First-principles data

We ran r2SCAN meta-GGA on ZnAlV₆ [No. 38] and found that its energy of formation is -0.1 eV per atom.
We ran optB86b-vdW on MoW₂TaP₄ [No. 156] and found that its energy of formation is -0.6 eV per atom.
When ordered SiS₀.₅Se₁.₅ [No. 5] is calculated with DFT-LDA, the energy of formation is -0.5 eV per atom.
We ran HSE06 hybrid DFT on Ta₃HfCN₃ [No. 156] (remark: doubtful: it includes the strain energy of another functional's geometry) and found that its energy of formation is -1.2 eV per atom.
When PtIr₂Cr₃Zr₆ [No. 65] is calculated with AM05 (remark: doubtful: it includes the strain energy of another functional's geometry), the energy of formation is -0.4 eV per atom.
When GaCu₂Mg [No. 225] is calculated with r2SCAN meta-GGA, the energy of formation is -0.1 eV per atom.
We ran optPBE-vdW on CrSiTe3 [R-3] (remark: doubtful: it includes the strain energy of another functional's geometry) and found that its energy of formation is -0.2 eV per atom.
When SnHgAg₂Se₂S₂ [No. 5] is calculated with HSE06 hybrid DFT, the energy of formation is -0.3 eV per atom.
We ran DFT (PBEsol) on Ca₃SbBr₃ [No. 221] and found that its energy of formation is -1.8 eV per atom.
When Mo2CuAl5 [P4/mmm] is calculated with PET-OMAD-S (machine-learned potential), the energy of formation is -0.3 eV per atom.
We ran DFT (PBEsol) on PdTi₂Sb₃ [No. 115] and found that its energy of formation is -0.5 eV per atom.
When AuKSi₂ [No. 123] is calculated with optPBE-vdW, the energy of formation is 0.4 eV per atom.
We ran r2SCAN meta-GGA on Ga7P2Bi3Sb2 [R3m] and found that its energy of formation is -0.1 eV per atom.
When Ag₃Cs₃P₂ [No. 166] is calculated with BLYP (remark: doubtful: it relaxed to a cell whose proportions differ from the given one's by over 8%), the energy of formation is -0.4 eV per atom.
When SrCuZn2Ga [Imm2] is calculated with r2SCAN meta-GGA, the energy of formation is -0.3 eV per atom.
When BiAl₄AsSb₂ [No. 160] is calculated with DFT (PBEsol), the energy of formation is -0.1 eV per atom.
When BiMgLi [No. 186] is calculated with DFT (PBEsol), the energy of formation is -0.4 eV per atom.
When Y2CoGe [Amm2] is calculated with PET-OMat-S (machine-learned potential), the energy of formation is -0.6 eV per atom.
We ran r2SCAN meta-GGA on CuAu₃ [No. 123] and found that its energy of formation is 0.0 eV per atom. In experiments on CuAu3 (phase not stated), the formation enthalpy is -16.1 kJ/mol, or -0.0417 eV/atom (298 K).
We ran AM05 on CsNO₂ [No. 44] and found that its energy of formation is -1.2 eV per atom. In experiments on CsNO2 (Pm-3m), the formation enthalpy is -85 kcal/mol (298 K).
When Ta₄C₃O [No. 221] is calculated with TM, the energy of formation is -0.8 eV per atom.
When AlGa₂BAs₄ [No. 160] is calculated with DFT (PBEsol), the energy of formation is -0.1 eV per atom.
We ran DFT-LDA on In₇NP₆ [No. 119] (remark: doubtful: it includes the strain energy of another functional's geometry) and found that its energy of formation is -0.1 eV per atom.
When AlCsC₂O₆ [No. 148] is calculated with DFT (PBEsol), the energy of formation is -2.0 eV per atom.